PBEsol on r2SCAN+rVV10 geometries gives a vacuum-separated ZrO₂ (100) slab containing 8 cation planes and constructed from the non-centrosymmetric orthorhombic structure (space group Pca2_1) (polar c axis, coverage of 2 H₂O per 26 Å² on each face) (remark: not checked against measurements; sensitive to the arrangement of H) a magnitude of the difference between its faces' vacuum levels of 0.00 eV.